Relaxed structures from a DFT study of interstitial Ga at the 90° Shockley partial in Si (Fd-3m)

They can include metastable forms and reference structures, such as a clean host or a free molecule. Learned potentials proposed many of the starting structures, and made any amorphous part.

The defect in the dipole's cell (GaSi576, charge -3, net moment 1.6 μB), relaxed in r2SCAN:
577
Lattice="18.8433 -18.9121 -0.0004 21.0148 18.9121 -0.0003 0 0 15.3992" pbc="T T T"
Si 16.453 -12.995 0.034
Si 23.082 -12.989 0.043
Si 18.666 -12.202 0.033
Si 25.255 -12.153 0.041
Si 11.922 -9.858 0.024
Si 18.63 -9.842 -0.001
Si 25.22 -9.818 -0.001
Si 7.476 -6.654 0.043
Si 9.704 -5.787 0.041
Si 31.807 -2.9 0.042
Si 30.701 5.81 0.009
Si 32.941 6.656 0.035
Si 26.256 9.058 0
Si 28.493 9.86 0.025
Si 15.162 12.186 0.031
Si 21.758 12.21 0.025
Si 17.351 12.987 0.018
Si 23.972 13.001 0.036
Si 17.267 15.332 0.045
Si 21.008 -16.151 0.084
Si 16.533 -15.356 0.068
Si 9.699 -3.37 0.061
Si 5.073 -2.746 0.092
Si 38.079 -0.405 0.091
Si 35.874 0.391 0.123
Si 35.334 2.718 0.086
Si 8.648 2.896 0.125
Si 4.341 3.57 0.091
Si 23.878 15.361 0.069
Si 19.447 16.145 0.058
Si 4.742 -0.39 0.233
Si 2.489 0.403 0.158
Si 9.101 0.616 0.513
Si 32.95 0.68 0.952
Si 11.362 0.617 1.451
Si 28.783 -0.487 1.701
Si 15.745 -0.402 1.714
Si 13.145 -3.48 1.832
Si 19.876 -3.545 1.848
Si 28.64 -2.839 1.85
Si 15.438 -2.746 1.833
Si 22.105 -2.733 1.847
Si 22.359 -0.382 1.803
Si 17.998 0.393 1.782
Si 24.598 0.413 1.776
Si 18.289 2.74 1.834
Si 11.779 2.903 1.794
Si 13.994 3.59 1.817
Si 20.52 3.551 1.849
Si 15.281 -9.848 1.923
Si 21.938 -9.841 1.924
Si 28.517 -9.792 1.879
Si 17.511 -9.06 1.918
Si 10.806 -9.03 1.95
Si 24.134 -9.029 1.919
Si 30.73 -6.777 1.88
Si 17.543 -6.698 1.883
Si 24.149 -6.683 1.888
Si 13.076 -5.859 1.882
Si 19.771 -5.903 1.88
Si 26.354 -5.905 1.872
Si 26.425 -3.561 1.852
Si 31.868 2.683 1.917
Si 24.95 2.753 1.857
Si 27.248 3.487 1.864
Si 14.056 5.93 1.854
Si 20.636 5.908 1.878
Si 27.328 5.863 1.898
Si 29.588 6.621 1.946
Si 16.262 6.701 1.874
Si 22.866 6.704 1.888
Si 9.688 6.802 1.871
Si 16.28 9.047 1.906
Si 29.605 9.026 1.95
Si 22.902 9.065 1.917
Si 11.903 9.818 1.879
Si 18.479 9.85 1.915
Si 25.132 9.852 1.928
Si 18.443 12.204 1.947
Si 17.689 -16.146 1.992
Si 19.887 -15.351 2
Si 13.076 -13.028 1.973
Si 19.782 -12.995 1.963
Si 15.305 -12.219 1.951
Si 21.98 -12.196 1.961
Si 10.822 -6.627 1.954
Si 6.322 -5.882 1.972
Si 32.899 -5.93 1.954
Si 32.839 -3.581 2.015
Si 6.252 -3.51 2.005
Si 35.01 -2.788 1.97
Si 8.471 -2.645 2.02
Si 34.746 -0.447 1.994
Si 5.441 2.769 2.026
Si 34.142 3.504 1.999
Si 7.57 3.662 2.038
Si 7.508 5.994 1.971
Si 25.111 12.222 1.957
Si 20.642 12.999 1.956
Si 20.543 15.354 1.989
Si 22.738 16.152 2.002
Si 1.424 -0.399 2.083
Si 39.036 0.407 2.061
Si 5.811 0.42 2.18
Ga 30.95 0.315 2.336
Si 8.089 -0.307 2.372
Si 12.385 -0.307 3.442
Si 14.675 0.4 3.618
Si 12.026 -2.649 3.748
Si 19.063 -0.405 3.719
Si 25.562 -0.398 3.733
Si 27.781 0.329 3.654
Si 21.3 0.412 3.736
Si 15.004 2.744 3.735
Si 10.777 3.755 3.743
Si 18.622 -9.85 3.847
Si 25.215 -9.824 3.847
Si 14.155 -9.057 3.845
Si 20.835 -9.054 3.844
Si 27.412 -9.048 3.806
Si 14.187 -6.677 3.811
Si 20.858 -6.697 3.811
Si 27.404 -6.729 3.796
Si 29.623 -6.049 3.792
Si 16.436 -5.908 3.803
Si 23.068 -5.893 3.809
Si 29.613 -3.744 3.784
Si 16.538 -3.547 3.765
Si 23.157 -3.539 3.778
Si 18.793 -2.754 3.772
Si 25.371 -2.753 3.771
Si 28.329 2.652 3.803
Si 21.601 2.76 3.775
Si 17.225 3.536 3.761
Si 23.855 3.556 3.784
Si 17.329 5.892 3.794
Si 23.969 5.915 3.813
Si 10.781 6.062 3.784
Si 13.001 6.74 3.784
Si 19.543 6.697 3.806
Si 26.22 6.684 3.824
Si 12.999 9.061 3.803
Si 19.575 9.055 3.835
Si 15.194 9.845 3.83
Si 21.79 9.851 3.846
Si 21.008 -16.153 3.932
Si 16.54 -15.361 3.91
Si 16.443 -13 3.881
Si 23.08 -12.992 3.892
Si 18.659 -12.21 3.881
Si 25.253 -12.157 3.89
Si 11.916 -9.858 3.875
Si 7.478 -6.656 3.891
Si 9.705 -5.787 3.89
Si 9.7 -3.371 3.911
Si 5.074 -2.747 3.941
Si 35.334 2.757 3.926
Si 30.685 3.36 3.899
Si 4.34 3.568 3.94
Si 30.698 5.786 3.89
Si 32.929 6.656 3.89
Si 26.255 9.061 3.852
Si 28.493 9.858 3.875
Si 15.156 12.183 3.864
Si 21.758 12.21 3.876
Si 17.337 12.999 3.874
Si 23.973 13 3.886
Si 17.243 15.351 3.91
Si 23.879 15.359 3.919
Si 19.417 16.163 3.914
Si 31.738 -2.872 3.982
Si 37.91 -0.394 3.967
Si 2.497 0.403 4.008
Si 35.629 0.401 3.994
Si 8.65 2.894 3.975
Si 4.749 -0.39 4.083
Si 9.105 0.615 4.36
Si 31.12 -0.664 4.499
Si 11.365 0.619 5.298
Si 28.916 -0.662 5.426
Si 15.747 -0.402 5.569
Si 17.997 0.39 5.639
Si 11.78 2.904 5.643
Si 28.514 -9.795 5.729
Si 30.725 -6.783 5.726
Si 17.541 -6.699 5.735
Si 24.132 -6.707 5.738
Si 13.077 -5.858 5.731
Si 19.77 -5.904 5.734
Si 26.334 -5.946 5.722
Si 26.365 -3.617 5.702
Si 13.146 -3.479 5.681
Si 19.874 -3.546 5.704
Si 28.568 -2.945 5.692
Si 15.441 -2.745 5.686
Si 22.101 -2.736 5.705
Si 22.338 -0.384 5.679
Si 24.567 0.421 5.671
Si 18.287 2.738 5.685
Si 24.942 2.759 5.714
Si 27.238 3.502 5.724
Si 13.994 3.592 5.666
Si 20.519 3.55 5.702
Si 14.056 5.932 5.705
Si 20.635 5.908 5.729
Si 16.262 6.703 5.72
Si 22.865 6.704 5.741
Si 9.687 6.8 5.721
Si 16.28 9.049 5.75
Si 11.899 9.813 5.727
Si 17.688 -16.147 5.841
Si 19.886 -15.354 5.848
Si 13.079 -13.02 5.816
Si 19.778 -12.999 5.811
Si 15.307 -12.216 5.803
Si 21.975 -12.204 5.811
Si 21.93 -9.852 5.774
Si 15.281 -9.846 5.774
Si 17.511 -9.06 5.768
Si 10.806 -9.026 5.802
Si 24.124 -9.046 5.769
Si 10.823 -6.624 5.805
Si 32.91 -5.985 5.805
Si 6.323 -5.883 5.82
Si 34.977 -2.763 5.842
Si 34.164 3.521 5.846
Si 27.325 5.875 5.753
Si 7.507 5.993 5.821
Si 29.585 6.634 5.804
Si 29.603 9.035 5.804
Si 22.902 9.065 5.768
Si 18.478 9.852 5.762
Si 25.132 9.852 5.78
Si 18.44 12.205 5.792
Si 25.112 12.221 5.806
Si 20.638 13.004 5.8
Si 20.537 15.36 5.832
Si 22.735 16.153 5.846
Si 32.848 -3.655 5.864
Si 6.254 -3.511 5.853
Si 8.473 -2.646 5.87
Si 1.407 -0.4 5.909
Si 39.01 0.405 5.881
Si 31.939 2.665 5.85
Si 5.442 2.768 5.874
Si 7.571 3.662 5.886
Si 34.584 -0.418 5.958
Si 5.82 0.421 6.028
Si 8.096 -0.306 6.221
Si 32.303 0.333 6.189
Si 12.384 -0.305 7.294
Si 28.001 0.301 7.414
Si 25.709 -0.395 7.532
Si 14.67 0.398 7.467
Si 27.411 -6.727 7.649
Si 29.633 -6.051 7.647
Si 29.629 -3.747 7.623
Si 16.538 -3.546 7.619
Si 23.171 -3.529 7.634
Si 18.791 -2.753 7.626
Si 25.39 -2.741 7.623
Si 12.027 -2.647 7.598
Si 19.058 -0.403 7.581
Si 21.297 0.414 7.607
Si 15 2.744 7.585
Si 28.378 2.653 7.623
Si 21.6 2.761 7.63
Si 17.221 3.535 7.609
Si 23.855 3.558 7.642
Si 10.777 3.755 7.593
Si 17.327 5.892 7.641
Si 10.78 6.061 7.634
Si 13 6.741 7.634
Si 16.45 -12.993 7.733
Si 23.081 -12.992 7.741
Si 18.665 -12.205 7.731
Si 25.254 -12.157 7.74
Si 11.921 -9.854 7.725
Si 18.627 -9.845 7.698
Si 25.217 -9.823 7.698
Si 14.158 -9.054 7.696
Si 20.84 -9.05 7.695
Si 27.415 -9.047 7.659
Si 7.477 -6.651 7.743
Si 14.187 -6.674 7.661
Si 20.866 -6.692 7.663
Si 16.437 -5.907 7.656
Si 23.078 -5.886 7.66
Si 9.705 -5.786 7.741
Si 30.716 3.38 7.75
Si 30.708 5.795 7.736
Si 23.969 5.917 7.666
Si 19.541 6.698 7.655
Si 26.22 6.685 7.681
Si 32.939 6.66 7.739
Si 12.998 9.062 7.654
Si 19.574 9.055 7.682
Si 26.256 9.063 7.704
Si 15.199 9.829 7.683
Si 21.788 9.853 7.693
Si 28.492 9.865 7.727
Si 15.167 12.16 7.72
Si 21.757 12.212 7.72
Si 17.341 12.999 7.721
Si 23.972 13.002 7.732
Si 21.009 -16.152 7.778
Si 16.552 -15.353 7.762
Si 9.7 -3.37 7.76
Si 31.763 -2.879 7.795
Si 5.075 -2.745 7.786
Si 37.956 -0.394 7.814
Si 2.492 0.403 7.837
Si 35.699 0.398 7.844
Si 35.354 2.756 7.772
Si 8.649 2.896 7.825
Si 4.342 3.568 7.788
Si 17.245 15.352 7.756
Si 23.879 15.361 7.764
Si 19.423 16.159 7.762
Si 4.745 -0.39 7.921
Si 31.333 -0.595 8.187
Si 9.105 0.617 8.211
Si 11.363 0.618 9.15
Si 29.1 -0.596 9.253
Si 15.736 -0.401 9.419
Si 26.427 -3.568 9.548
Si 13.144 -3.478 9.533
Si 28.649 -2.883 9.532
Si 15.436 -2.746 9.536
Si 22.409 -0.383 9.511
Si 17.986 0.396 9.492
Si 24.675 0.404 9.49
Si 18.284 2.743 9.536
Si 11.778 2.903 9.494
Si 13.993 3.592 9.517
Si 15.286 -9.842 9.625
Si 21.941 -9.84 9.624
Si 28.516 -9.794 9.581
Si 17.516 -9.056 9.619
Si 24.137 -9.029 9.619
Si 30.729 -6.78 9.583
Si 17.547 -6.695 9.585
Si 24.155 -6.684 9.588
Si 32.917 -5.987 9.646
Si 13.077 -5.857 9.582
Si 19.776 -5.899 9.584
Si 26.362 -5.909 9.572
Si 19.883 -3.541 9.555
Si 22.115 -2.731 9.557
Si 24.969 2.752 9.555
Si 27.271 3.476 9.564
Si 20.514 3.555 9.552
Si 14.054 5.932 9.556
Si 20.632 5.911 9.578
Si 27.336 5.858 9.596
Si 16.263 6.695 9.571
Si 22.862 6.708 9.59
Si 9.687 6.8 9.572
Si 16.284 9.038 9.602
Si 22.9 9.068 9.616
Si 11.9 9.815 9.581
Si 18.48 9.849 9.61
Si 25.13 9.856 9.628
Si 18.445 12.202 9.638
Si 20.643 13 9.649
Si 17.7 -16.142 9.691
Si 19.896 -15.347 9.697
Si 13.089 -13.019 9.666
Si 19.786 -12.992 9.661
Si 15.314 -12.212 9.654
Si 21.983 -12.194 9.661
Si 10.808 -9.027 9.652
Si 10.823 -6.624 9.655
Si 6.321 -5.877 9.669
Si 32.86 -3.659 9.694
Si 6.253 -3.507 9.701
Si 34.993 -2.765 9.688
Si 8.472 -2.644 9.718
Si 39.053 0.412 9.722
Si 31.961 2.655 9.696
Si 5.441 2.769 9.724
Si 34.18 3.521 9.691
Si 7.569 3.662 9.738
Si 7.508 5.994 9.672
Si 29.591 6.632 9.651
Si 29.605 9.035 9.651
Si 25.11 12.225 9.654
Si 20.546 15.356 9.678
Si 22.742 16.152 9.693
Si 1.436 -0.398 9.754
Si 34.673 -0.408 9.802
Si 5.816 0.421 9.869
Si 32.409 0.321 9.989
Si 8.091 -0.306 10.067
Si 12.378 -0.306 11.144
Si 28.125 0.281 11.318
Si 14.666 0.401 11.32
Si 12.023 -2.649 11.448
Si 19.075 -0.402 11.415
Si 25.786 -0.382 11.391
Si 21.32 0.411 11.427
Si 15.001 2.745 11.436
Si 10.776 3.754 11.444
Si 18.633 -9.84 11.548
Si 25.222 -9.815 11.549
Si 14.16 -9.051 11.546
Si 20.847 -9.043 11.544
Si 27.419 -9.036 11.509
Si 14.189 -6.672 11.511
Si 20.875 -6.684 11.512
Si 27.42 -6.713 11.5
Si 29.638 -6.027 11.5
Si 16.439 -5.905 11.504
Si 23.089 -5.875 11.509
Si 29.653 -3.718 11.483
Si 16.54 -3.544 11.466
Si 23.197 -3.519 11.481
Si 18.795 -2.751 11.473
Si 25.422 -2.722 11.471
Si 28.4 2.646 11.481
Si 21.605 2.761 11.47
Si 17.22 3.539 11.463
Si 23.861 3.554 11.477
Si 17.327 5.895 11.497
Si 23.97 5.915 11.508
Si 10.78 6.061 11.485
Si 12.999 6.742 11.486
Si 19.541 6.699 11.505
Si 26.221 6.684 11.518
Si 12.998 9.065 11.507
Si 19.574 9.055 11.533
Si 26.254 9.063 11.548
Si 15.202 9.825 11.53
Si 21.789 9.851 11.544
Si 21.011 -16.149 11.631
Si 16.564 -15.347 11.613
Si 16.458 -12.988 11.583
Si 23.084 -12.987 11.592
Si 18.672 -12.199 11.582
Si 25.257 -12.151 11.591
Si 11.925 -9.854 11.575
Si 7.474 -6.649 11.589
Si 9.704 -5.785 11.591
Si 9.697 -3.369 11.611
Si 31.799 -2.88 11.623
Si 5.076 -2.745 11.637
Si 35.371 2.758 11.621
Si 30.731 3.38 11.589
Si 4.344 3.572 11.639
Si 30.716 5.796 11.579
Si 32.947 6.66 11.589
Si 28.49 9.868 11.571
Si 15.173 12.155 11.562
Si 21.76 12.209 11.57
Si 17.348 12.991 11.568
Si 23.974 13.001 11.583
Si 17.26 15.341 11.598
Si 23.882 15.36 11.614
Si 19.436 16.155 11.608
Si 38.017 -0.392 11.652
Si 2.513 0.408 11.685
Si 35.789 0.411 11.672
Si 8.648 2.895 11.675
Si 4.758 -0.388 11.771
Si 31.42 -0.59 11.928
Si 9.098 0.614 12.061
Si 11.359 0.618 13.002
Si 29.21 -0.567 13.239
Si 15.746 -0.401 13.265
Si 22.398 -0.38 13.347
Si 17.997 0.391 13.33
Si 24.655 0.411 13.311
Si 11.778 2.903 13.344
Si 28.517 -9.79 13.43
Si 30.728 -6.765 13.437
Si 17.548 -6.694 13.434
Si 24.162 -6.675 13.438
Si 13.077 -5.856 13.431
Si 19.778 -5.898 13.432
Si 26.37 -5.893 13.423
Si 13.144 -3.477 13.381
Si 19.887 -3.54 13.4
Si 26.449 -3.547 13.402
Si 28.674 -2.852 13.402
Si 15.439 -2.744 13.384
Si 22.12 -2.729 13.399
Si 18.288 2.74 13.383
Si 24.961 2.755 13.396
Si 27.255 3.492 13.394
Si 13.992 3.592 13.367
Si 20.52 3.552 13.397
Si 14.055 5.932 13.405
Si 20.634 5.909 13.427
Si 27.331 5.869 13.437
Si 16.261 6.705 13.426
Si 22.865 6.704 13.438
Si 9.687 6.803 13.421
Si 11.899 9.826 13.432
Si 17.698 -16.14 13.55
Si 13.096 -13.024 13.516
Si 19.788 -12.989 13.513
Si 15.318 -12.21 13.505
Si 21.985 -12.191 13.511
Si 15.288 -9.841 13.474
Si 21.944 -9.835 13.474
Si 17.517 -9.055 13.468
Si 10.809 -9.026 13.5
Si 24.141 -9.022 13.469
Si 10.824 -6.623 13.504
Si 32.925 -5.993 13.489
Si 6.321 -5.882 13.521
Si 32.882 -3.672 13.526
Si 35.016 -2.776 13.528
Si 31.97 2.655 13.526
Si 34.187 3.517 13.544
Si 7.508 5.995 13.521
Si 29.584 6.646 13.484
Si 29.603 9.043 13.493
Si 16.28 9.051 13.46
Si 22.901 9.065 13.467
Si 18.481 9.847 13.461
Si 25.132 9.851 13.478
Si 18.448 12.197 13.488
Si 25.11 12.222 13.506
Si 20.647 12.995 13.499
Si 20.552 15.348 13.527
Si 22.745 16.151 13.544
Si 19.894 -15.345 13.55
Si 6.25 -3.509 13.554
Si 8.47 -2.645 13.57
Si 1.46 -0.396 13.601
Si 34.796 -0.414 13.615
Si 39.093 0.419 13.564
Si 5.44 2.77 13.575
Si 7.57 3.663 13.587
Si 32.568 0.343 13.703
Si 5.81 0.421 13.73
Si 8.088 -0.306 13.923
Si 12.384 -0.305 14.994
Si 27.966 0.338 15.094
Si 25.692 -0.373 15.243
Si 14.672 0.398 15.166
Si 27.412 -6.717 15.35
Si 29.652 -3.719 15.344
Si 16.539 -3.546 15.314
Si 23.187 -3.521 15.328
Si 18.793 -2.753 15.318
Si 25.408 -2.723 15.318
Si 12.026 -2.647 15.298
Si 31.207 -0.656 15.309
Si 19.068 -0.403 15.261
Si 21.311 0.413 15.27
Si 15.002 2.743 15.284
Si 28.352 2.674 15.321
Si 21.605 2.761 15.321
Si 17.223 3.535 15.31
Si 23.861 3.552 15.328
Si 10.777 3.755 15.294
Si 17.328 5.892 15.344
Si 10.782 6.062 15.334
Si 13.001 6.743 15.334
Si 14.157 -9.054 15.394
Si 20.844 -9.045 15.394
Si 27.416 -9.039 15.358
Si 14.188 -6.674 15.36
Si 20.871 -6.687 15.361
Si 29.627 -6.028 15.359
Si 16.437 -5.906 15.353
Si 23.083 -5.877 15.357
Si 30.681 3.405 15.385
Si 23.971 5.913 15.36
Si 19.543 6.697 15.356
Si 26.223 6.679 15.371
Si 13 9.065 15.354
Si 19.574 9.055 15.385
Si 15.196 9.847 15.391
Si 21.789 9.851 15.395
